Calculated properties

Within HSE06, As on Zn's site in Zn4SeS3 (P-43m) (an ordered alloy) is found to have a r_min(As–S), charge state q = 0 of 2.44 angstrom, a distance of the As atom from the lattice site, charge 0 of 0.63 angstrom, a r_min(As–S), charge state q = -1 of 2.49 angstrom and a distance of the As atom from the lattice site, charge -1 of 0.78 angstrom.